- GaSm (Cmcm, #63): DFT-r2SCAN (remark: metallic, and in good metals electrons carry most of the heat) bulk-to-shear modulus ratio 1.69, P-wave velocity V$_P$ 4.02 km/s, speed of sound (transverse waves) 2.31 km/s, mean sound velocity v$_m$ 2.57 km/s, Θ$_D$ 261 K, glass limit of κ$_{lat}$ 0.56 W m-1 K-1